Simulation summary

When the aqueous-phase reaction of H3PO4 with the cyclic silicon nitride cluster Si(OH)2NH(SiH2NH)2 that breaks the Si–N bond of Si(OH)2-NH (associative attack at 1 molar etchant, with 3 more water molecules included explicitly) is calculated with LC-ωPBE-D3(BJ)/SMD//B3LYP-D4 (remark: this method missed its lab check; the change with temperature is unreliable; ωB97M-V's Si-N barriers are far below those from measured etch rates), the log10 of the per-bond transition state theory rate in s⁻¹ at 80 °C in 1 M etchant is 6.9 and the log10 of the per-bond transition state theory rate in s⁻¹ at 160 °C in 1 M etchant is 5.9.

We ran r²SCAN+rVV10 on the reaction Ga(CH3)3(g) → Ga(CH3)2* + CH3* (dissociative adsorption; Ga(CH3)2 goes to the P atom and CH3 to the Ga atom) at two bonded surface atoms (bare Ga and bare P) on clean (110)-oriented In0.5Ga0.5P surface (1.36 nm² surface cell) (remark: one random arrangement of the alloy) and found that its r(Ga-P), bond formed, in the product geometry is 2.31 Å and its r(C-Ga), bond formed, in the product geometry is 1.97 Å.

When the reaction APTES → C9H22NO3Si* + H* (by C-H scission, with the H going to the surface's N; APTES = (3-aminopropyl)triethoxysilane) on bare TiN(100) surface (1.16 nm² supercell) is calculated with r²SCAN+rVV10 (remark: crowded by its periodic images), the H–N separation at the saddle point for the bond that forms is 1.28 Å, the C–H separation at the saddle point for the bond that breaks is 1.63 Å and the minimum possible magnitude of the transition state's imaginary frequency is 1365 1/cm.

We ran HSE06 on r²SCAN+rVV10 geometries on Mg:ZrO2 in the antipolar Pbca phase, 3.12 cation% Mg, with compensating V_O on 1.56% of O sites (εxx = εyy = -1% referred to the polar phase's (111) plane, this phase's own lowest-energy orientation, one SQS realization, Zr31MgO63) (remark: not checked against measurements) and found that its calculated energy band gap (counting any defect levels) is 5.24 eV.

We ran r2SCAN on interstitial H (charge 0; as H on metal; nearest metals Zn at 1.7 Å, Zn at 1.8 Å, Zn at 3.0 Å, Zn at 3.1 Å and Zn at 3.3 Å) in Ga-Zn-O in the amorphous phase (Ga:Zn at. ratio 1:5) (remark: not checked against measurements; a learned potential made the glass; this form is never the stable one in HSE06) and found that its overall ESR hyperfine broadening from In, Ga and H nuclei (standard deviation σ) is 8.7 mT, its rms EPR linewidth ΔB_rms (whole pattern, In, Ga and H hyperfine structure, top-contributing nucleus left out) is 0.9 mT and its normalized participation ratio of the spin density (~150-atom cell) is 0.076.

When a C dangling bond (backed by three C, a C on a Si site of the top layer) near the interface of SiO2 on the polar faces of 4H-SiC (model 4) (0.9 Å into the 4H-SiC from interface 1, the Si face, (0001), of 4H-SiC against SiO2, total charge +1, reaction: C-H + H in a bond of the channel → bare C + H2) is calculated with r2SCAN (remark: one path at one site in one model; the bonds that change differ from those named; the reactants have a lower arrangement; the same calculation in HSE06 missed its lab check), the forward activation energy is 1.87 eV and the total-energy change from initial to final state is 0.87 eV.

When polar orthorhombic (Pca21) Hf0.5Zr0.5O2 with Y on 6.25% of the cation sites and compensating vacancies on 1.56% of the O sites ((001) film at +2% biaxial strain, one quasi-random Hf15Zr15Y2O63 cell, uniform polarization reversal with oxygen crossing the cation planes, through Pbcm) is calculated with LDA (remark: the same calculation in r2SCAN+rVV10 missed its lab check; real films switch at far lower fields), the intrinsic coercive field from the maximum slope of the switching path, forward is 16.4 MV/cm and the ideal coercive field from the steepest point of the switching energy profile, backward is 15.6 MV/cm.

When a single Ir adatom on Mo(110) under 3% of biaxial tension is calculated with transition-state theory on RPBE with r²SCAN+rVV10's prefactor (remark: not checked against measurements), the hopping rate per path in the easiest direction at 25 °C is 2.3 s⁻¹, the hopping rate per path in the easiest direction at 100 °C is 520 s⁻¹, the hopping rate per path in the easiest direction at 250 °C is 240000 s⁻¹ and the hopping rate per path in the easiest direction at 400 °C is 7.4e+06 s⁻¹.

We ran optB88-vdW//rev-vdW-DF2 on the reaction NH* → H* + N* on Ru/Si-terminated CsCl-type RuSi(110) (remark: the same calculation in rev-vdW-DF2 missed its lab check) and found that its intrinsic activation energy of the surface step, from the adsorbed reactant is 1.42 eV.

We ran r2SCAN on a Zn atom (bonded to 4 O; 3.87 Å from the defect) at an O vacancy (charge +2; the missing O was bonded to 1 Ga and 2 Zn; nearest metals Zn at 2.4 Å, Zn at 2.6 Å, Ga at 2.8 Å, Ga at 3.4 Å and Ga at 3.4 Å) in amorphous 1:3:2 indium-gallium-zinc oxide (remark: not checked against measurements; a learned potential made the glass; without the cell's charged background, about 0.2 eV higher per unit of positive charge; with the core hole its sign may differ) and found that its initial-state contribution to the Zn 1s binding energy shift from the average over Zn atoms in the defect-free film is 0.11 eV and its ΔEB(Zn 1s, initial state) with respect to the same site in the defect-free cell is -0.17 eV.

We ran transition-state theory on optB88-vdW//r²SCAN+rVV10 on the reaction Hf(NEtMe)4 → C12H31HfN4* + H* (by C-H scission; Hf(NEtMe)4 = tetrakis(ethylmethylamido)hafnium) at a full inhibitor layer of 3-hexyne (bound by hexyne → C6H9* + ½ H2; 2.7 per nm²), less one molecule per cell, on bare copper(111) (in-plane cell area 1.48 nm², pressure of the gas 10 Pa) (remark: not checked against measurements; a product has no bond to the surface, and might desorb; the inhibitors move aside, over an unknown barrier; with estimated vibrations) and found that its log10(k_rev/s⁻¹) at 250 °C is 11.7.

We ran r²SCAN+rVV10 on Pd_4/h-BN monolayer (most stable isomer not lying flat on the surface) and found that its minimum Pd–Pd distance within the cluster is 2.53 Å, its nearest-neighbor distance to a surface N atom is 2.38 Å, its cluster net charge from Bader analysis is 0.06 e, its ms of the cluster (Hirshfeld, net) is 1.8 Bohr magnetons and its adhesion energy from a single-point free-cluster reference at the supported geometry (positive if bound) is 1.83 eV.

When a surface O atom (bonded to 4 Mg, and to Si of the adsorbate; 0.5 Å above the adsorbate-free surface's top heavy atom) beside the adsorbed product of the step SiMe3(NMe2) → SiMe3* + NMe2* on bare MgO(100) surface (surface coverage 0.71 nm⁻²) is calculated with PBEsol ΔSCF on r²SCAN+rVV10 geometries (remark: its lab check passed, but had no case like this; the product may have lower forms), the EB(O 1s) (adsorbate-free surface E_vac = 0, calibrated to one experimental line) is 535.62 eV and the ΔBE(O 1s) vs. the substrate peak is 1.58 eV.

We ran HSE06//r²SCAN+rVV10 on a rearranged form of fluorinated β-Ga2O3(010), with terminal F and bridging F, after replacing 0.7 O per nm² by 2 F each (1.37 nm² surface cell) and found that its Ev of the slab's upper half relative to E_vac is -10.39 eV and its vacuum-referenced CBM projected on the upper half of the slab is -5.77 eV.

We ran r²SCAN+rVV10 on an inhibitor layer of 3-hexyne (bound by hexyne + H* → C6H11*) on amorphous TiO2 with 4.1 OH/nm² (0.7 molecules per nm² in a 1.46 nm² surface cell) (remark: one patch of a glass that a learned potential made; sensitive to the site) and found that its highest occupied level of the slab relative to vacuum is -5.69 eV and its conduction-band edge of the slab with respect to the vacuum level is -4.45 eV.

When CO2 on Mo/N-terminated β-Mo2N(001) is calculated with r²SCAN+rVV10//rev-vdW-DF2 (remark: the same calculation in rev-vdW-DF2 missed its lab check on binding energies), the free energy of adsorption with harmonic vibrational contributions at 200 °C and 10 Pa is -1.01 eV, the free energy of adsorption with harmonic vibrational contributions at 300 °C and 10 Pa is -0.76 eV and the free energy of adsorption with harmonic vibrational contributions at 400 °C and 10 Pa is -0.51 eV.